crystal	symmetry	theory	remark	formation energy [eV/atom]
Ta2Nb5V5	P2/m	GGA-PBEsol	-	0.07
YbGd2In3	P-3m1	GGA-PBEsol	-	-0.53
InGa3Sc2N6	R3	GGA-PBEsol	-	-0.83
Li8Be4Sn3Ge	P-43m	TM	doubtful: the cell isn't fully relaxed	-0.20